First-principles data

compound, symmetry, method, result
tetragonal Zr₂CuAl, "P4/mmm, no. 123", DFT-r2SCAN, interband ε2 (0.5 eV) 59; interband ε2 (0.75 eV) 53; interband ε2 (1 eV) 38; interband ε2 (1.25 eV) 31; interband ε2 (1.5 eV) 31; interband ε2 (2 eV) 19
rhombohedral ScMgPd₄Ga₂, "R3̄m, no. 166", DFT-r2SCAN, interband ε2 (3 eV) 9.6; interband ε2 (5 eV) 8.8
tetragonal MgV₂Rh₉, "P4/mmm, no. 123", DFT-r2SCAN, interband ε2 (3 eV) 19; interband ε2 (5 eV) 5.7
La2YHfN4, P2/m, DFT-r2SCAN, interband ε2 (3 eV) 4.4; interband ε2 (5 eV) 4.7
orthorhombic ordered SrSn₁.₅Ge₀.₅, "Pmm2, no. 25", DFT-r2SCAN, interband ε2 (0.5 eV) 18; interband ε2 (0.75 eV) 41; interband ε2 (1 eV) 22; interband ε2 (1.25 eV) 16; interband ε2 (1.5 eV) 12; interband ε2 (2 eV) 14
orthorhombic Sc₅HfCu₆, "Cmmm, no. 65", DFT-r2SCAN, interband ε2 (3 eV) 8.3; interband ε2 (5 eV) 7.1
monoclinic Rh₂PdSn₄, "C2/m, no. 12", DFT-r2SCAN, interband ε2 (3 eV) 16; interband ε2 (5 eV) 8.5
LaNi5Ga2, Immm, DFT-r2SCAN, interband ε2 (3 eV) 11; interband ε2 (5 eV) 6.8
tetragonal SrMg₁₂, "I4/mmm, no. 139", DFT-r2SCAN, interband ε2 (3 eV) 3.4; interband ε2 (5 eV) 0.80
cubic YbHg, "Pm3̄m, no. 221", DFT-r2SCAN, interband ε2 (3 eV) 8.5; interband ε2 (5 eV) 4.0
tetragonal Ca₂AuBi, "P4/mmm, no. 123", r2SCAN+rVV10, interband ε2 (3 eV) 5.8; interband ε2 (5 eV) 6.4
rhombohedral Mg₂Ni₃Al, "R3̄m, no. 166", DFT-r2SCAN, interband ε2 (3 eV) 9.4; interband ε2 (5 eV) 5.8